DFT (r2SCAN) gives CsPbO(CO3) (P1) a formation energy of -1.5 eV atom⁻¹.
hybrid DFT (HSE06) predicts that Li3PO2F4 (Amm2) has a formation energy of -2.7 eV atom⁻¹.
DFT (r2SCAN) gives Sc5Ga13 (Cmmm) a formation energy of -0.5 eV atom⁻¹.
HSE06+D3 gives SrGeOSe2 (P212121) a formation energy of -1.5 eV atom⁻¹.